[LAK on r²SCAN geometries] amorphous InGaZnO₄ with a low mass density of 5.24 g cm⁻³, In atom (neighbours O at 2.01, 2.05, 2.18 and 2.28 Å; nearest metal Ga at 2.94 Å; 5.08 Å from the defect) at an O vacancy holding one H (charge 0; as H on metal; the missing O was bonded to 2 Ga and 1 Zn; nearest metals Ga at 1.7 Å, Zn at 2.0 Å, Ga at 2.3 Å, Zn at 3.0 Å and Zn at 3.4 Å) (remark: not checked against measurements; a learned potential made the glass; it may ionize in a larger cell; the isotropic part lacks core polarization; this form is never the stable one in HSE06): ¹¹⁵In isotropic hyperfine coupling constant = 1454 MHz, A_min(¹¹⁵In) (hyperfine principal value of smallest magnitude) = 1385 MHz, ¹¹⁵In HFCC (intermediate-magnitude principal component) = 1392 MHz, ¹¹⁵In HFCC (largest-magnitude principal component) = 1585 MHz
[LAK on r²SCAN geometries] a-InGaZnO (In:Ga:Zn = 2:3:1), In atom (neighbours O at 2.10, 2.10, 2.13 and 2.17 Å; nearest metal In at 3.25 Å; 2.25 Å from the defect) with the most spin in its sphere at an O vacancy holding one H (charge 0; as H on metal; the missing O was bonded to 2 In and 2 Ga; nearest metals Ga at 2.0 Å, In at 2.1 Å, Ga at 2.2 Å, In at 2.2 Å and Zn at 3.4 Å) (remark: not checked against measurements; a learned potential made the glass; it may ionize in a larger cell; the isotropic part lacks core polarization; this form is never the stable one in HSE06): ¹¹⁵In isotropic hyperfine coupling constant = 4051 MHz, A_min(¹¹⁵In) (hyperfine principal value of smallest magnitude) = 3967 MHz, ¹¹⁵In HFCC (intermediate-magnitude principal component) = 3973 MHz, ¹¹⁵In HFCC (largest-magnitude principal component) = 4211 MHz
[LAK on r²SCAN geometries] amorphous In-Ga-Zn oxide (In:Ga:Zn = 3:1:1), In atom (neighbours O at 2.11, 2.16, 2.17, 2.17, 2.22 and 2.35 Å; nearest metal Zn at 2.95 Å; 3.39 Å from the defect) at an O vacancy with one H 2.4 Å away (charge 0; as H on metal; the missing O was bonded to 3 In and 1 Ga; the metals nearest to the vacant site are Ga at 1.6 Å, In at 2.3 Å, In at 2.5 Å, In at 3.6 Å and Ga at 3.8 Å) (remark: not checked against measurements; a learned potential made the glass; it may ionize in a larger cell; the isotropic part lacks core polarization; this form is never the stable one in HSE06): ¹¹⁵In isotropic hyperfine coupling constant = 86.0 MHz, A_min(¹¹⁵In) (hyperfine principal value of smallest magnitude) = 81.0 MHz, ¹¹⁵In HFCC (intermediate-magnitude principal component) = 82.0 MHz, ¹¹⁵In HFCC (largest-magnitude principal component) = 96.0 MHz
[LAK on r²SCAN geometries] a-InGaZnO (In:Ga:Zn = 1:3:6), In atom (neighbours O at 2.13, 2.14, 2.19 and 2.22 Å; nearest metal Zn at 3.23 Å; 2.28 Å from the defect) with the most spin in its sphere at an O vacancy holding one H (charge 0; as H on metal; the missing O was bonded to 3 In and 1 Zn; nearest metals Zn at 2.3 Å, In at 2.3 Å, In at 2.3 Å, In at 2.6 Å and In at 3.0 Å) (remark: not checked against measurements; a learned potential made the glass; it may ionize in a larger cell; the isotropic part lacks core polarization; this form is never the stable one in HSE06): ¹¹⁵In isotropic hyperfine coupling constant = 4969 MHz, A_min(¹¹⁵In) (hyperfine principal value of smallest magnitude) = 4926 MHz, ¹¹⁵In HFCC (intermediate-magnitude principal component) = 4933 MHz, ¹¹⁵In HFCC (largest-magnitude principal component) = 5048 MHz
[DFT (r2SCAN)] a-InGaZnO (In:Ga:Zn = 1:1:2), In atom (neighbours O at 2.09, 2.09, 2.28 and 2.34 Å; nearest metal Zn at 3.00 Å; 1.6 Å from the defect) with the most spin in its sphere at an O vacancy with one H 4.7 Å away (charge 0; as H on metal; the missing O was bonded to 1 In and 2 Zn; the metals nearest to the vacant site are In at 1.6 Å, Zn at 2.2 Å, Zn at 2.4 Å, Zn at 3.1 Å and Ga at 3.4 Å) (remark: not checked against measurements; a learned potential made the glass; it may ionize in a larger cell; this method's Ga and In couplings were 30 to 70% too small in two measured radicals; the isotropic part lacks core polarization; this form is never the stable one in HSE06): ¹¹⁵In isotropic hyperfine coupling constant = 3287 MHz, A_min(¹¹⁵In) (hyperfine principal value of smallest magnitude) = 3214 MHz, ¹¹⁵In HFCC (intermediate-magnitude principal component) = 3219 MHz, ¹¹⁵In HFCC (largest-magnitude principal component) = 3427 MHz